Computed values

compound, case, method, remark, QTAIM charge of the attacked W center [e], net Bader charge on the departing O [e], QTAIM charge of the molecule's S atom [e], transferred-H Bader charge [e]
glassy WO3, "reaction W-O + H2S → W-SH + H-O of one molecule with one W-O bond, product of attack on a representative 2.02 Å W–O bond, attacked W initially coordinated by 5 O, leaving O by 2 W at 170° to that bond", r2SCAN+rVV10, "a learned potential made the glass; other bonds change too; its cells are open ones, with large voids; the attacked bond doesn't fully break", 2.81, -1.19, -0.28, 0.65